Simulation summary

compound & system & theory & highest harmonic vibrational frequency [cm-1] \\
\hline
aqueous [Co(OH)3(H2O)3] & octahedral, singlet & B3LYP-D4/C-PCM with no outer waters & 3798 \\
[Si(C$_{3}$H$_{2}$O$_{4}$)(C$_{3}$H$_{3}$O$_{4}$)(OH)(H$_{2}$O)$_{2}$] in water & octahedral, singlet, ligand bound by 3 carboxyl O, protonated at carboxyl O; ligand, in any protonation state: malonate & B3LYP-D4/C-PCM with no outer waters & 3831 \\
aqueous species Ru(C$_{2}$H$_{6}$O$_{2}$)(H$_{2}$O)$_{4}$³⁺ & octahedral, doublet, ligand bound by 2 alcohol OH, protonated at coordinated alcohol O ×2; ligand, in any protonation state: ethylene glycol & B3LYP-D4/C-PCM with no outer waters & 3773 \\
[Zn(NO$_{3}$)(OH)(H$_{2}$O)$_{3}$] in water & distorted octahedral, singlet, ligand bound by 2 O; ligand, in any protonation state: nitrate & B3LYP-D4/C-PCM with no outer waters & 3831 \\
[Cu(C$_{5}$H$_{7}$O$_{2}$)(H$_{2}$O)] in water & distorted T-shaped, singlet, ligand bound by 2 carbonyl O; ligand, in any protonation state: acetylacetonate & B3LYP-D4/C-PCM with no outer waters & 3821 \\
aqueous species Ru(C$_{3}$H$_{4}$N$_{2}$)(H$_{2}$O)$_{5}$²⁺ & octahedral, singlet, ligand bound by 1 ring N, protonated at ring N; ligand, in any protonation state: pyrazole & B3LYP-D4/C-PCM with no outer waters & 3808 \\
[Sn(HPO$_{4}$)(H$_{2}$O)$_{3}$] in water & distorted seesaw, singlet, ligand bound by 1 phosphoryl O, protonated at phosphoryl O; ligand, in any protonation state: phosphate & B3LYP-D4/C-PCM with no outer waters & 3819 \\
aqueous species Ru(NH$_{2}$OH)$_{3}$(H$_{2}$O)$_{3}$³⁺ & octahedral, doublet, ligand bound by 2 O on N and 1 amine N, protonated at O on N and amine N ×2; ligand, in any protonation state: hydroxylamine & B3LYP-D4/C-PCM with no outer waters & 3800 \\
[Hf(C$_{3}$H$_{2}$O$_{4}$)(OH)$_{4}$]²⁻ in aqueous solution & octahedral, singlet, ligand bound by 2 carboxyl O; ligand, in any protonation state: malonate & B3LYP-D4/C-PCM with no outer waters & 3846 \\
[WF$_{5}$(H$_{2}$O)] in water & S = 1/2 state in an octahedral environment & B3LYP-D4/C-PCM with no outer waters & 3761 \\
aqueous [FeI(H2O)5]²⁺ & octahedral, sextet & B3LYP-D4/C-PCM with no outer waters & 3810 \\
[Zn(OH)$_{3}$(H$_{2}$O)]⁻ anion in water & distorted tetrahedral, singlet & B3LYP-D4/C-PCM with no outer waters & 3827 \\
aqueous species MoF(H$_{2}$O)$_{5}$²⁺ & spin-3/2 octahedral complex & B3LYP-D4/C-PCM with no outer waters & 3796 \\
aqueous species Al(C$_{7}$H$_{5}$O$_{2}$)(H$_{2}$O)$_{5}$²⁺ & octahedral, singlet, ligand bound by 1 carboxyl O; ligand, in any protonation state: benzoate & B3LYP-D4/C-PCM with no outer waters & 3807 \\
[Ga(S$_{2}$O$_{3}$)(H$_{2}$O)$_{5}$]⁺ cation in water & octahedral, singlet, ligand bound by 1 S; ligand, in any protonation state: thiosulfate & B3LYP-D4/C-PCM with no outer waters & 3793 \\
[Pb(HO$_{2}$)$_{3}$]⁻ anion in water & distorted trigonal pyramidal, singlet, ligand bound by 3 O, protonated at O ×3; ligand, in any protonation state: peroxide & B3LYP-D4/C-PCM with no outer waters & 3077 \\
[MnF$_{3}$(OH)]²⁻ in aqueous solution & tetrahedral, sextet & B3LYP-D4/C-PCM with no outer waters & 3816 \\
[Ce(SO$_{4}$)(OH)(H$_{2}$O)$_{6}$] in water & dodecahedral, doublet, ligand bound by 1 sulfuryl O; ligand, in any protonation state: sulfate & B3LYP-D4/C-PCM with no outer waters & 3839 \\
[MoO(NH$_{2}$OH)(OH)$_{3}$] in water & distorted square pyramidal, doublet, ligand bound by 1 O on N, protonated at amine N; ligand, in any protonation state: hydroxylamine & B3LYP-D4/C-PCM with no outer waters & 3775 \\
[TiO(C$_{2}$H$_{4}$NO$_{2}$)(OH)$_{3}$(H$_{2}$O)]²⁻ in aqueous solution & distorted octahedral, singlet, ligand bound by 1 amine N; ligand, in any protonation state: glycinate & B3LYP-D4/C-PCM with no outer waters & 3825 \\
[La(C$_{2}$H$_{4}$O$_{7}$P$_{2}$)(H$_{2}$O)$_{5}$]⁻ anion in water & distorted dodecahedral, singlet, ligand bound by 3 phosphoryl O, protonated at alcohol O; ligand, in any protonation state: 1-hydroxyethane-1,1-diphosphonate & B3LYP-D4/C-PCM with no outer waters & 3839 \\
[VO(H$_{2}$O$_{2}$)(O$_{2}$)$_{2}$]⁻ anion in water & roughly pentagonal pyramidal, singlet, ligand bound by 4 O and 1 OH, protonated at O and coordinated O; ligand, in any protonation state: peroxide & B3LYP-D4/C-PCM with no outer waters & 3665 \\
aqueous [SbF3(OH)3]⁻ & octahedral, singlet & B3LYP-D4/C-PCM with no outer waters & 3763 \\
[Ru(C$_{10}$H$_{12}$N$_{2}$O$_{8}$)(H$_{2}$O)]⁻ anion in water & octahedral, doublet, ligand bound by 2 amine N and 3 carboxyl O; ligand, in any protonation state: ethylenediaminetetraacetate & B3LYP-D4/C-PCM with no outer waters & 3787 \\